r2SCAN+rVV10 run on ordered Sr0.5Ca0.5Cu (R3m) finished: volume-normalized absorption cross section of a small nanosphere in water (400–700 nm) = 45 μm²/μm³, volume-normalized absorption cross section of a small nanosphere in water (700–1350 nm) = 6.3 μm²/μm³
DFT (r2SCAN) run on ScNiCuIn (F-43m) finished: volume-normalized absorption cross section of a small nanosphere in water (400–700 nm) = 22 μm²/μm³, volume-normalized absorption cross section of a small nanosphere in water (700–1350 nm) = 5.9 μm²/μm³
DFT (r2SCAN) run on NbVB (I4/mmm) finished: volume-normalized absorption cross section of a small nanosphere in water (400–700 nm) = 12 μm²/μm³, volume-normalized absorption cross section of a small nanosphere in water (700–1350 nm) = 4.4 μm²/μm³
DFT (r2SCAN) run on PuIn (P4/mmm) finished: volume-normalized absorption cross section of a small nanosphere in water (400–700 nm) = 17 μm²/μm³, volume-normalized absorption cross section of a small nanosphere in water (700–1350 nm) = 4.6 μm²/μm³